At the r2SCAN+rVV10 level, Pu3Br7Cl (P3m1) shows a sizes of spin moments (with spin-orbit coupling, Pu) of 4.86 μB and a net spin moment (with spin-orbit coupling) of 15.57 μB per formula unit.

At the r²SCAN level, NdCr4Al8 (I4/mmm, No. 139) shows a resistivity times mean free path along worst axis of 57.9 ×10⁻¹⁶ Ω m².

According to r²SCAN, BaFePu2N4 (Cmcm, No. 63) has a net moment of 0.5 μB/atom.

At the r²SCAN level, TiFeGa5 (P4/mmm, No. 123) shows a log moment slope with log volume of 2.12 and a hydrostatic bulk modulus of 107 GPa.

At the r²SCAN level, MgCoGa4 (Pmma) shows a states at the Fermi level per eV per atom of its element (Co 3d) of 0.38, a states at the Fermi level per eV per atom of its element (Ga 4s) of 0.027 and a states at the Fermi level per eV per atom of its element (Ga 4p) of 0.16.

At the r²SCAN level, K2TcF6 (potassium hexafluorotechnetate(IV)) (P-3m1, No. 164) shows a largest spin moment within a sphere of 1.72 μB.

According to r²SCAN, BaPd2Ge (Pmmn, No. 59) has a volume of 24 Å³/atom.

At the HSE level, LiGdSe2 (I4_1/amd, No. 141) shows a theoretical band gap of 2.4 eV.

According to r²SCAN, Y3NiAg2In3 (P-62m) has an electrons per atom (filled shells, Y 4d) of 2.1, a band centre from the Fermi level (filled shells, Y 4d) of -2.03 eV, an electrons per atom (filled shells, Ni 3d) of 8.9, a band centre from the Fermi level (filled shells, Ni 3d) of -1.54 eV, an electrons per atom (filled shells, Ag 4d) of 9.7 and a band centre from the Fermi level (filled shells, Ag 4d) of -5.41 eV.

According to r²SCAN, RbTlMoO4 (P2_1/m, No. 11) has a theoretical least direct gap with spin-orbit coupling of 3.64 eV.

According to r²SCAN, LaRh3PtB (P6/mmm) has an interband ε2 (3 eV) of 16 and an interband ε2 (5 eV) of 8.2.

At the r²SCAN level, Ta5Nb4W (P4/mmm, No. 123) shows a reflectance (450 nm) of 49 %, a reflectance (550 nm) of 46 %, a reflectance (633 nm) of 50 % and a reflectance (650 nm) of 53 %.